| Formula | Symmetry | Method | Remark | Mixing enthalpy with respect to R3m CdZn<sub>4</sub>S<sub>4</sub>Te and R3m CdZn<sub>4</sub>S<sub>4</sub>Se [meV atom⁻¹] |
|---|---|---|---|---|
| Cd<sub>2</sub>Zn<sub>8</sub>S<sub>8</sub>TeSe | Pm | LDA | doubtful: it includes the strain energy of another functional's geometry | 0.403 |